Computed values

Rb2PbCd2Se4 (C2/m, No. 12), +2% uniaxial strain along [010]
functional: DFT-PBEsol
elastic strain energy: 1.565 meV/atom
uniaxial stress σ (positive in tension): 0.823 GPa

BaCa4Te5 (C2/m, No. 12), -1.5% biaxial strain in the (001) plane
functional: DFT-PBEsol
elastic strain energy: 3.660 meV/atom
average in-plane stress (tensile positive): -1.201 GPa

delafossite AgAlO2 (R-3m, No. 166), +1% biaxial strain in the (0001) plane, other dimensions held
functional: DFT-PBEsol
elastic strain energy: 2.262 meV/atom
average in-plane stress (tensile positive): 3.727 GPa

K4Cu4SeS3 (Imm2, No. 44), -1.2% biaxial strain in the (010) plane
functional: N12
elastic strain energy: 3.496 meV/atom
average in-plane stress (tensile positive): -1.869 GPa